First-principles data

At the PBEsol on HSE06 geometries level, Sr on Hf's site next to W on Hf's site in HfZrO4 (space group Pc) (polar orthorhombic phase, Hf and Zr in alternate (001) planes, charge -2, spin 1, about C1 symmetry, nucleus: W with 7 O at 2.00 to 2.20 Å, part of the defect and with the most spin) (remark: transition-metal guests' couplings missed their lab check; much of the isotropic part may be the PAW potential's error; the PAW potential made test molecules' isotropic parts too large; the orbital term is left out, and may be large; the isotropic part lacks core polarization) shows a tungsten-183 isotropic HFCC of -112 MHz.
According to r²SCAN, a nearest-neighbor Si<sub>Al</sub>–Ge<sub>Al</sub> pair in sapphire (Al<sub>2</sub>O<sub>3</sub>) (charge -2, C3 symmetry, local vibrational mode: the 2nd highest of 2) (remark: may lie within the host's longitudinal optical band) has a kinetic energy distribution (KED) fraction for the most strongly contributing of 3 O atoms located 1.63 Å from the defect Si of 0.22, a KE(O)/KE(mode) for O at 1.63 Å from defect Si (2nd highest ratio of 3 such atoms) of 0.21, a fraction of the mode's kinetic energy on an O atom 1.63 Å from the defect's Si (3rd largest fraction among 3 such atoms) of 0.21 and a fractional contribution of the defect's silicon atom to the kinetic energy of the mode of 0.11.
According to ωB97X-D3(BJ), the exchange reaction TaBr<sub>5</sub>(g) + BCl<sub>3</sub>(g) → TaBr<sub>4</sub>Cl(g) + BBrCl<sub>2</sub>(g) has an entropy of the singlet transition state for step 1 of 2 relative to the separated reactants at 298 K and 1 bar of -166.5 J/(mol K) and a zero-point energy contribution to the transition-state enthalpy relative to the separated reactants (singlet pathway, step 1 of 2) of 0.8 kJ/mol.
According to HSE06 on HSE06+D3(BJ) geometries, an Al atom (bonded to 5 O at 1.83 to 1.99 Å; 1.8 Å from the defect's centre; 2.2 Å into the amorphous Al2O3 from the interface) at an O dangling bond (backed by one Al) (charge -1; 1.4 Å into the amorphous Al2O3 from the interface) in a stack of monolayer WSe<sub>2</sub> capped with amorphous Al<sub>2</sub>O<sub>3</sub> (remark: one small model of the interface; includes a wider rearrangement of the stack; a bond of the stack has broken) has an IAO partial charge on Al in the ground state of 1.30 e.
At the r²SCAN level, Ru (space group Fm-3m) (in shear on (111) along [11-2], other stresses relaxed) (remark: this method missed its lab check; in r2SCAN an instability sets in before the peak) shows a theoretical strength in shear τ<sub>th</sub> (first local maximum of the Cauchy stress) of 23.9 GPa and an ideal-strength-to-shear-modulus ratio of 0.156.
At the RPBE//rev-vdW-DF2 level, atomic iodine on the cobalt/silicon-terminated (100) face of CoSi precovered with silicon at 13.7 atoms/nm² (1.17 nm² cell) (remark: the same calculation in rev-vdW-DF2 missed its lab check on clean surfaces) shows an adsorption energy E<sub>ads</sub> (negative = bound) of -2.34 eV and a change in adsorbate binding energy from the clean surface (positive = weakened, negative = strengthened) of -0.15 eV.
At the rev-vdW-DF2 level, the reaction N2H4* → 2 NH2* on Mo(321) precovered with 9.0 CO per nm² (1.11 nm² cell) (remark: the layer has a lower arrangement that the search missed; counts from the reactant's rearranged layer; the search may have missed a lower arrangement of the layer) shows a d<sub>TS</sub>(N–N) of the breaking bond of 1.85 Å, a transition-state imaginary-mode wavenumber with immobile slab atoms, sign dropped of 507 cm⁻¹, a net Bader charge of the adsorbate at the transition state of -0.05 e and a ZPE difference between transition state and initial state of -0.12 eV.
At the TASK level, Ga replacing As near the interface between pseudomorphic In<sub>0.5</sub>Ga<sub>0.5</sub>As and the InP(001) substrate (3.8 Å into the In0.5Ga0.5As from interface 1, at a site bonded to 2 Ga + 2 In) (remark: one site in one model; one charge is only metastable; the same calculation in HSE06 missed its lab check) shows a (+2/+1) charge transition level above the VBM of In<sub>0.5</sub>Ga<sub>0.5</sub>As of -0.44 eV and a (+1/0) charge transition level above the VBM of In<sub>0.5</sub>Ga<sub>0.5</sub>As of -0.19 eV.
At the rev-vdW-DF2 level, the band of the symmetric Mo-O stretch of O bonded to Hf and Mo (one mode per cell) at the reacting site before the step O-MoO2Cl* + H2O → O-MoO2(OH)* + HCl (earlier: MoO2Cl2 binds at O-H and loses Cl as HCl) on hydroxylated monoclinic HfO<sub>2</sub>(-111) with terminal and bridging OH densities of 2.3 and 2.3 nm⁻² respectively (1.3 nm² cell) (remark: not checked against measurements) shows an out-of-plane IR intensity per cell of 52 km/mol.
According to rev-vdW-DF2, H<sub>2</sub>O on Al-terminated D0₂₃-ZrAl<sub>3</sub>(110) (remark: this method missed its lab check on binding energies) has a ΔG<sub>ads</sub> (harmonic approximation, 200 °C, 10 Pa) of 0.49 eV, a ΔG<sub>ads</sub> (harmonic approximation, 300 °C, 10 Pa) of 0.70 eV and a ΔG<sub>ads</sub> (harmonic approximation, 400 °C, 10 Pa) of 0.91 eV.
At the PBEsol at r2SCAN's lattice level, a nearest-neighbor S<sub>O</sub>–Al<sub>Si</sub> pair in alpha-quartz SiO<sub>2</sub> (charge +2, C1 symmetry, atom: the defect's Al, with 4 O and 1 Si as neighbours) shows a highest single-atom vibrational wavenumber with all other atoms frozen of 633 cm⁻¹.
At the PBEsol on HSE06 geometries level, a nearest-neighbor Na<sub>i</sub>–Au<sub>Si</sub> pair in Si-I (charge -1, spin 1/2, about C1 symmetry, nucleus: Si with 4 Si at 2.33 to 2.36 Å, 5.94 Å from the atom with the most spin) shows a ∫(ρ↑ − ρ↓) dV over the atom's Voronoi cell of 0.026 electrons.
At the harmonic transition-state theory on r2SCAN+rVV10//rev-vdW-DF2 level, HCOOH(ads) → CHOH(ads) + O(ads) on the Pt(111) surface (remark: the same calculation in rev-vdW-DF2 missed its lab check on barriers) shows a log10 of the forward rate constant in s⁻¹ at 200 °C of -3.2, a log10 of the forward rate constant in s⁻¹ at 300 °C of -0.6, a log10 of the forward rate constant in s⁻¹ at 400 °C of 1.2, a log₁₀(k_−1/s⁻¹), reverse step, per site with θ = 1 for each reacting adsorbate, T = 300 °C of 5.2 and a log10 of the reaction probability per gas-surface collision at 300 °C of -10.1.
At the rev-vdW-DF2 level, Si<sub>2</sub>H<sub>6</sub> on Si-terminated Mo<sub>3</sub>Si(110) with 8.9 Cl atoms per nm² preadsorbed (1.35 nm² cell) (remark: this method missed its lab check on clean surfaces; an adsorbed state may be short-lived) shows an adsorption energy E<sub>ads</sub> (negative = bound) of -0.27 eV.
According to r2SCAN on r2SCAN+rVV10 geometries, the reaction Se-Se + HCl → Se-Cl + H-Se of one molecule with one Se-Se bond in a-GeSe<sub>2</sub> (at the bond with the lowest transition state found) (remark: barely checked against measurements; a learned potential made the glass; probably about 0.2 eV too low, to judge by coupled cluster on molecules; the attacked bond doesn't fully break) has an activation energy relative to the molecule's lowest-energy state next to the bond of 1.41 eV.
According to r²SCAN, a nearest-neighbor In<sub>Ga</sub>–Fe<sub>Ga</sub> pair in hexagonal GaN (net spin 4 μB at charge +1 and 5 μB at charge 0) (remark: such energies were too low in their lab check) has a vertical emission energy for recombination of a conduction band electron with the defect in charge state +1 of 1.88 eV and a vertical absorption energy for exciting a valence band electron to the defect at charge +1 of 0.48 eV.
According to rev-vdW-DF2 with HSE06 band edges, a Na<sub>Al</sub> center in cubic ordered In<sub>0.25</sub>Al<sub>0.75</sub>As (space group P-43m, No. 215) (an ordered alloy, with the pure elements as reservoirs) (remark: not checked against measurements) has a midgap formation energy of 2.10 eV and a preferred defect charge q with the electron chemical potential at mid-gap of -2 e.
At the rev-vdW-DF2 level, RhCl(CO)2 adsorbed on Si-terminated MnP-type RhSi(011) (axes b < a < c) precovered with 7.6 Cl per nm² (1.58 nm² cell) (remark: this method missed its lab check on clean surfaces; the layer rearranges into a higher form than its reference, and a lower one may exist; an adsorbed state may be short-lived) shows an adsorption energy E<sub>ads</sub> (negative = bound) of -2.09 eV.
According to rev-vdW-DF2//r2SCAN+rVV10, a neutral In atom on Si's site in clean Si(001)-2x1, As top layer (2.36 nm² cell) (remark: r2SCAN+rVV10 missed its lab check; includes a rearrangement of the surface) has a segregation energy from layer 9 to layer 3 (beneath a dimer row), negative if favorable of 0.26 eV.
At the RPBE//rev-vdW-DF2 level, Al(CH3)3 adsorbed on Al-terminated Al3Ti(110) precovered with 8.6 Br per nm² (1.4 nm² cell) (remark: the same calculation in rev-vdW-DF2 missed its lab check on clean surfaces; the surface itself rearranges; the layer rearranges into a lower form than its reference; an adsorbed state may be short-lived; it may split as it lands; the layer has a lower arrangement that the search missed; may include a further rebuilding of the surface; it binds differently on the clean surface) shows a change in adsorbate binding energy from the clean surface (positive = weakened, negative = strengthened) of 0.22 eV.
According to PW6B95-D3(BJ)//ωB97X-D3(BJ), the gas-phase reaction Hf(CH<sub>3</sub>O)<sub>4</sub> + HI → Hf(CH<sub>3</sub>O)<sub>3</sub>I + CH<sub>3</sub>OH (remark: the same calculation in ωB97M-V missed its lab check on activation energies) has a Δ‡H at 298 K (singlet PES, referenced to separated reactants) of -13.3 kJ/mol.
According to transition-state theory with Eckart tunneling on PW6B95-D3(BJ)//ωB97X-D3(BJ), the gas-phase reaction GeCl(OCH<sub>3</sub>)<sub>3</sub> + CH<sub>3</sub>OH → Ge(OCH<sub>3</sub>)<sub>4</sub> + HCl (remark: the same calculation in ωB97M-V missed its lab check on rates) has a log10 rate constant (cm3 molecule-1 s-1, 100 °C, high-P limit) of -22.8, a log10 rate constant (cm3 molecule-1 s-1, 200 °C, high-P limit) of -21.1, a log10 rate constant (cm3 molecule-1 s-1, 300 °C, high-P limit) of -20.0 and a log10 rate constant (cm3 molecule-1 s-1, 400 °C, high-P limit) of -19.2.
According to r²SCAN, an In atom (bonded to 5 O; 2.89 Å from the defect) at an O vacancy holding one H (charge +1; as H on metal; the missing O was bonded to 3 In and 1 Zn; nearest metals In at 2.3 Å, In at 2.4 Å, In at 2.4 Å, Zn at 2.7 Å and In at 2.9 Å) in amorphous In-Zn oxide (In:Zn = 2:1) (remark: such values missed their lab check, which had only other elements; a learned potential made the glass; the structure isn't a minimum in HSE06; includes a lasting rearrangement of the glass) has a ¹¹⁵In quadrupolar coupling constant C_Q of 171 MHz and a quadrupole asymmetry parameter η of 0.84.
According to r²SCAN, an O atom (bonded to 1 In, 1 Ga and 2 Zn; 3.41 Å from the defect) at an O vacancy (charge +2; the missing O was bonded to 2 In and 2 Zn; nearest metals Zn at 1.8 Å, Zn at 2.0 Å, In at 2.4 Å, In at 2.4 Å and Ga at 3.1 Å) in amorphous indium gallium zinc oxide with an atomic ratio of In:Ga:Zn = 5:1:3 (remark: such values missed their lab check; a learned potential made the glass; includes a lasting rearrangement of the glass) has a ¹⁷O quadrupole coupling constant (C_Q) of 1.66 MHz and a quadrupole asymmetry parameter η of 0.65.